Computed values

crystal; symmetry; system; theory; remark; result
hydroxylated (101) face of α-cristobalite SiO₂ with 4.9 OH nm⁻² present as single silanols; -; "band of the Si-O stretch of OH bonded to Si (mixed with the bend of OH bonded to Si; motion of the slab's own bonds; the 2nd highest in wavenumber of 3 such; one mode per cell) at the reacting site after the step O-HfBr3* + H → O-HfBr2* + HBr (earlier: HfBr4 binds at O-H and loses Br as HBr), supercell cross-section 1.6 nm²"; rev-vdW-DF2; "such values missed their lab check in r2SCAN+rVV10; the product may have lower forms"; ν̃_harm 896 cm⁻¹
gaseous MgPh2; -; name: diphenylmagnesium; binary-encounter-Bethe (BEB) theory on Hartree-Fock orbitals with an ωB97M-V threshold; not checked against measurements; "total ionization cross section at an incident electron energy of 10 eV 1.20 Å²; total ionization cross section at an incident electron energy of 12 eV 3.26 Å²; total ionization cross section at an incident electron energy of 15 eV 6.60 Å²; total ionization cross section at an incident electron energy of 20 eV 12.6 Å²; total ionization cross section at an incident electron energy of 30 eV 21.1 Å²; total ionization cross section at an incident electron energy of 50 eV 27.9 Å²"
Mo/o-Hf₀.₅Zr₀.₅O₂/Mo stack in short circuit ((001)-oriented Pca2_1 film, (110)-oriented metal); -; 8 cation planes thick, ordered alloy, bcc Mo strained to fit the film, single domain, polarization counted from cubic fluorite, with In in place of all the outermost cations and 1/2 O removed for each outermost cation at its top interface, polarized away from the top interface, planes counted from the interface that the polarization points away from; r2SCAN+rVV10; "not checked against measurements; an interface reacted"; "PDOS of cation plane 7 at the Fermi level 0.0071 per eV per cation; PDOS of cation plane 8 at the Fermi level 0.16 per eV per cation"
interstitial H in amorphous In-W-Zn-O with an In:W:Zn atomic ratio of 3:1:2; -; 155-atom cell, configuration 5; HSE06 (relaxed in HSE06) + transition-state theory with r2SCAN prefactors; "a learned potential made the glass; the activation energy is too high, to judge by measurements on In-Ga-Zn oxides"; "log10 defect diffusivity (cm²/s), 100 °C, E_F at conduction band minimum, trapping at q = -1 -29.8; log10 defect diffusivity (cm²/s), 200 °C, E_F at conduction band minimum, trapping at q = -1 -23.8; log10 defect diffusivity (cm²/s), 300 °C, E_F at conduction band minimum, trapping at q = -1 -19.9; log10 defect diffusivity (cm²/s), 400 °C, E_F at conduction band minimum, trapping at q = -1 -17.2"
hexagonal La₂O₃; P3̄m1, No. 164; Sr(La)–Hf(La) pair, charge +1, spin 1/2, about C1 symmetry, nucleus: Sr with 6 O at 2.41 to 2.76 Å, part of the defect, 5.46 Å from the atom with the most spin; HSE; "a lower, rearranged state exists; the isotropic part lacks core polarization"; "a_iso(⁸⁷Sr) 0.13 MHz; ⁸⁷Sr anisotropic hyperfine coupling b (A∥ = a + 2b) -0.03 MHz"
layered hexagonal (held flat) GaN with Mg on 12.5% of the cation sites and Mo on 4.17% of the cation sites; -; stress-free, one quasi-random Ga40Mg6Mo2N48 cell; r²SCAN; not checked against measurements; relative energy with respect to the wurtzite phase 339.9 meV per formula unit
w-AlN; -; Mg(Al)–Ge(Al) pair, charge 0, atom: Ge with 4 N at 1.83 to 1.89 Å, part of the defect; HSE06 ΔSCF on r2SCAN geometries; such values missed their lab check; Ge 2p core-level shift with respect to Ge_Al in the +1 charge state -0.60 eV
H₃PO₄-mediated Cd–Te bond scission in the CdTe model cluster Cd(OH)(H₂O)₂-TeH in water; -; extra explicit waters: 3, etchant: 1 M, path: new group binds to the metal first; ωB97M-V/SMD//B3LYP-D4; "this method missed its lab check; a structure keeps a stray imaginary mode; includes the metal's uptake of water; the metal may hold too few waters"; "electronic energy of the reactant complex relative to the isolated reactants -142.1 kJ mol⁻¹; electronic energy of the Cd–O bond-forming first transition state with respect to the separated reactants -122.5 kJ mol⁻¹; E_el(intermediate) − E_el(separated reactants) with the bond intact and a new non-H2O ligand on the metal -147.1 kJ mol⁻¹; electronic energy of the second transition state relative to the separated reactants (Cd-O forms and Cd-Te breaks) -78.6 kJ/mol; electronic energy ΔE of the product complex referenced to the free reactants -82.2 kJ mol⁻¹"
zincite (OZn); -; N(O)–In(Zn) pair, defect charge +1, electron spin 1/2, point symmetry ~C1; DD-PBE0 on HSE06 geometries; -; "total indium spin population 0.00 electrons; total nitrogen spin population 0.69 electrons; total oxygen spin population 0.20 electrons; total zinc spin population 0.11 electrons"
a-InGaZnO₄ (cooling rate 3 K/ps); -; metal atom (of those within 4 Å) whose 1s level changes most at interstitial H (charge +1); r2SCAN ΔSCF; "not checked against measurements; a learned potential made the glass; without the cell's charged background, about 0.2 eV higher per unit of positive charge; most sites include a lasting rearrangement of the glass"; "Zn 2p XPS binding-energy shift from the element's average in the defect-free film (mean over 7 Zn-occupied sites) 0.21 eV; Zn 2p CLS (min. of 7 Zn sites, site BE minus average Zn BE in the defect-free film) -0.19 eV; Zn 2p core-level shift (CLS) from the mean Zn 2p BE of the defect-free film, maximum across the 7 sites that are Zn 0.70 eV"
HCl adsorbed on Rh(211) precovered with 5.6 Cl per nm²; -; 1.07 nm² cell; RPBE//rev-vdW-DF2; the same calculation in rev-vdW-DF2 missed its lab check on clean surfaces; chemisorption or physisorption energy (negative if bound) 0.16 eV
Si-N bond scission by aqueous H₃PO₄ in SiF₃-N(SiH₃)₂ (a model cluster for Si3N4); -; no further explicit waters, etchant at 1 mol/L, associative path; LC-ωPBE-D3(BJ)/SMD//B3LYP-D4; this method missed its lab check; Gibbs free energy of the product complex relative to the separated reactants at 25 °C -0.1 kJ mol⁻¹
elementary step Rh(CH₂CHCH₂)(CO)₂(ads) → Rh(CO)₂(ads) + CH₂CHCH₂(ads) on MnP-structured RhSi(011) (cell axes b < a < c) terminated by Si, at Si precoverage of 12.6 nm⁻²; -; cell cross-section 1.58 nm^2; harmonic transition-state theory on rev-vdW-DF2; "this method missed its lab check on clean surfaces' barriers; the search may have missed a lower arrangement of the layer; may be too fast, as any rise to the separated fragments isn't counted"; log10 of the reaction probability per incident gas molecule at 300 °C 0.0
HfO₂; Pca2₁, No. 29; Sc(Hf)–C(O) pair, lowest formation energy configuration for each q; HSE; not checked against measurements; "formation energy relative to the unstrained crystal at -1.5% hydrostatic volume strain, charge +3, Fermi energy at the valence band edge 168 meV; formation energy relative to the unstrained crystal at +1.5% hydrostatic volume strain, charge +3, Fermi energy at the valence band edge -186 meV; formation enthalpy change of the defect in charge state +3 with -2% equibiaxial strain in the (001) plane, Fermi energy at the valence-band edge 350 meV; formation enthalpy change of the defect in charge state +3 with +2% equibiaxial strain in the (001) plane, Fermi energy at the valence-band edge -381 meV; formation energy relative to the unstrained crystal at -1% strain under [100] uniaxial stress, charge +3, Fermi energy at the valence band edge 80 meV; formation energy relative to the unstrained crystal at +1% strain under [100] uniaxial stress, charge +3, Fermi energy at the valence band edge -84 meV"
gaseous AlCl2(iPr-amd); -; name: dichloro(N,N'-diisopropylacetamidinato)aluminium; PBE0-D3(BJ)//ωB97X-D3(BJ); "not checked against measurements; the ion is at best metastable; a dipole-bound anion wouldn't show in this basis"; AEA 0.00 eV
Si₂Ti; P6₂22, No. 180; C40 crystal, stretched in the [0001] direction, cell otherwise free to relax; r²SCAN; past the first instability in r2SCAN; "dilatation at 12.5% applied strain in tension 10.7 %; dilatation at 15% applied strain in tension 12.9 %; dilatation at 17.5% applied strain in tension 15.1 %; dilatation at 20% applied strain in tension 16.9 %; dilatation at 22.5% applied strain in tension 18.8 %; dilatation at 25% applied strain in tension 20.6 %"
otherwise clean InAs(001)-β2(2×4); -; reaction CH3* → CH3(g) (desorption of a radical) at a surface As atom, a neighbouring As bears nothing, the dimer is a top one, 2.96 nm² cell; rev-vdW-DF2//r2SCAN+rVV10; not checked against measurements; desorption energy 1.64 eV
the reaction Si3H8* → SiH3SiH2* + SiH3* on Co/Si-terminated CoSi(100) precovered with 3.4 CO per nm²; -; 1.17 nm² cell; RPBE//rev-vdW-DF2; "not checked against measurements; it may split as it lands"; energy change of the surface reaction, each species adsorbed on its own -1.46 eV
gaseous In(allyl)Me2; -; name: (allyl)dimethylindium; ωB97M-V//ωB97X-D3(BJ); not checked against measurements; "AEA 0.46 eV; negative-ion vertical detachment energy 1.18 eV"
gas-phase EI fragmentation pathway BH₂(NiPr₂) + e⁻ → BH(NiPr₂) + H⁺ + 2e⁻; -; -; ωB97M-V//ωB97X-D3(BJ); not checked against measurements; E_th (thermochemical, 0 K) 18.01 eV
Zn₂SnO₄ (P₄₁₂₂) doped to 3.1×10²¹ cm⁻³ with W on the Zn sublattice (12.5% of sites); -; periodic neutral impurity centers of point group 2, first coordination shell of 6 O, pristine r2SCAN lattice vectors, non-SOC calculation; r²SCAN; not checked against measurements; theoretical band gap of the pristine host 2.006 eV
wurtzite AlN (0001) slab model (space group P63mc, 7 cation layers, no substrate); -; 2×2 cell (33 Å²), OH⁻ on the +P face and H⁺ on the −P face, 3 each, 1 La-for-Al substitution(s) in the outermost cation layer at the −P surface; one-shot HSE06 on r2SCAN+rVV10 orbitals and geometries; "not checked against measurements; includes a lasting rearrangement of the host"; solution energy (taking up rock-salt LaN and giving off wurtzite AlN) 1.559 eV per La
Ge; Fd3̄m, No. 227; substitutional Hf on the Ge site at the 90° Shockley partial dislocation, Burgers vector 1/6⟨112⟩, line along ⟨110⟩, glide plane (111), core structure: glide set, with the double-period reconstruction, one defect per 16.1 Å of line; HSE06 on r2SCAN geometries; "the same calculation in r2SCAN missed its lab check in Si; an electronic state is unsure"; binding energy to the dislocation in charge state 0 (positive = attractive) 1.36 eV
gaseous Co(MeCp)(C4H6); -; name: (butadiene)(methylcyclopentadienyl)cobalt; binary-encounter-Bethe (BEB) theory on G0W0 levels//ωB97X-D3(BJ); not checked against measurements; "maximum total electron-impact ionization cross section 29.8 Å²; incident electron energy at maximum ionization cross section 78 eV"